First-principles data

short-circuited Ru(0001)/Pca2_1-Hf$_{0.5}$Zr$_{0.5}$O$_2$(111)/Ru(0001) heterostructure, 6 cation planes thick, ordered alloy, hcp Ru strained to fit the film, abrupt single-domain model, polarization counted from cubic fluorite, with V in place of all the outermost cations and 1/2 O added for each outermost cation at its top interface, polarized away from the top interface by r2SCAN+rVV10 (remark: not checked against measurements) -> out-of-plane polarisation at the film centre normalised to the bulk value 96 %